rVV10 gives SnPd₅Se₂ [I4/mmm] a bulk modulus K of 60 GPa.